Formula, Space group, System, Method, Result
In2BP3, I-4m2, -, PBEsol+D3, harmonic average of the effective mass of holes over crystal directions 0.163 mₑ
Cs2ZrCl4Br2, C2/m, "neutral Cs vacancy, 36-atom cell", TASK, net spin magnetization integrated over the cell 1 μB; maximum local spin moment 0.081 μB
Ge9Si5, Imm2, "B dopant on a Ge site (site 1 of 9), 1-in-18 replacement", PBEsol, energy of substitution 0.8 eV
Cu3AsS4, I-42m, "In substituting for Cu (site 1 of 2), 1 in 12", r2SCAN, energy of substitution 0.3 eV
Ti5RuFe4, P4/mmm, -, PBEsol, density of states within about 0.2 eV of the Fermi energy 0.324 states/eV per atom; GH 103.2 GPa; Hill-averaged Young's modulus 266.9 GPa; C11 418.9 GPa; C12 113.0 GPa; C13 113.2 GPa
Hf2ZnSi, P21/m, "(010) face, 9.2 Å slab", BEEF-vdW, density of states within about 0.2 eV of the Fermi energy 0.855 states/eV per atom
Sc4AgAl3, Pmmm, -, rMS-RPBEl, density of states within about 0.4 eV of the Fermi energy 0.630 states/eV per atom
Cd3ZnS3Te, P1, -, LC-ωPBE, theoretical bandgap 5.9 eV